Simulation summary

According to r2SCAN+rVV10, Sr2Sb2S5 in Ima2 has a calculated band gap of 0.86 eV.

At the r2SCAN meta-GGA level, recoil-free γ-ray resonance absorption by iridium-193 in Ga₂Ir₂MgSr in P3̄m1 shows an Ir IS vs. Ir metal of 0.24 mm/s.

At the r2SCAN meta-GGA level, CrLa₄OSe₆ in Pmn2₁ shows an E_form of -2.28 eV per atom.

According to r2SCAN meta-GGA, Ca₅N₆Sn₂ in C2/m has a V/N of 16.6 Å^3/atom.